formula, case, functional, r(In–O_leaving) [Å], imaginary frequency (absolute value) [1/cm]
third transition state in the aqueous cleavage of the In-O bond of In(OH)2(H2O)-OIn(OH)2(H2O) (a cluster model of In2O3) by acetic acid, "3 further explicit waters, etchant at 1 mol/L, a path on which the metal first binds the new group; at this point: In-O breaks", B3LYP-D4/C-PCM, 2.911, 94